When orthorhombic MgPbO₂ (space group Amm2, no. 38) is calculated with DFT-r2SCAN, the electron effective mass m* is 0.41 m_e.

We ran mBJ on monoclinic YGa₂AlN₄ (space group Pm, no. 6) and found that its electron effective mass m* is 0.26 m_e.

When monoclinic CaMnTe₂ (space group C2/m, no. 12) is calculated with DFT-r2SCAN (remark: doubtful), the electron effective mass m* is 0.44 m_e.

When tetragonal Sr₂AgInO₄ (space group P4/mmm, no. 123) is calculated with DFT-PBE, the electron effective mass m* is 0.30 m_e.

When cubic barium titanium oxide ((001) biaxial strain, ε = +2.4%) is calculated with DFT-PBEsol, the electron effective mass m* is 0.60 m_e. When BaTiO3 (P4mm) is measured, the electron mass is 6.5 m_e (n-type).

We ran DFT-PBE on monoclinic Mg₂Cd₃HgTe₆ (space group Cm, no. 8) ((100) biaxial strain, ε = +1%) and found that its electron effective mass m* is 0.08 m_e.

When GaB7N8 (space group Imm2) (at 1 GPa) is calculated with r2SCAN+D3(BJ), the electron effective mass m* is 0.58 m_e.

We ran GLLB-SC on W2Mo2S3Se5 (space group P3m1) (-3% biaxial strain in the (0001) plane, other dimensions held) and found that its electron effective mass m* is 0.46 m_e.

When orthorhombic Mg₃Hf₂O₇ (space group Cmc2₁, no. 36) ((001) biaxial strain, ε = +1.5%) is calculated with vdW-DF-C09, the electron effective mass m* is 0.40 m_e.

We ran DFT (LDA) on hexagonal ordered W₀.₅Mo₀.₅SSe (space group P6̄m2, no. 187) and found that its electron effective mass m* is 0.63 m_e.

We ran DFT (LDA) on tetragonal scandium aluminate (space group I4/mcm, no. 140) and found that its electron effective mass m* is 1.14 m_e.

We ran DFT-PBEsol on rhombohedral ordered AlP₀.₆As₀.₄ (space group R3m, no. 160) ((0001) biaxial strain, ε = +3%) and found that its electron effective mass m* is 0.33 m_e.

When orthorhombic GeSnO₃ (space group Amm2, no. 38) is calculated with PW91, the electron effective mass m* is 0.36 m_e.

We ran DFT-PBEsol on rhombohedral ordered MgS₀.₂₅Se₀.₂₅Te₀.₅ (space group R3m, no. 160) and found that its electron effective mass m* is 0.20 m_e.

We ran vdW-DF on MgCdGe2P4 (space group I-4) (+2.4% biaxial strain in the (001) plane, other dimensions held) and found that its electron effective mass m* is 0.11 m_e.

When Al2ZrO5 (space group Cmcm) (+1.12% shear strain between [100] and [001]) is calculated with DFT-PBEsol, the electron effective mass m* is 1.50 m_e.